{"compound": "4H-SiC", "space_group": "P63mc", "system": "P on Si's site, 4H polytype, quasi-cubic (k) Si site, charge +1, no free-carrier scattering, 1e20 defects/cm³, averaged over directions", "method": "PBEsol (partly with r2SCAN force constants) + T-matrix and Boltzmann transport", "remark": "the same calculation in r2SCAN missed its lab check on dopants that give free carriers; the defect's scattering is probably a little low", "reduction in lattice thermal conductivity at 300 K [%]": 4.0, "increase in thermal resistivity at 300 K [m K/kW]": 0.098}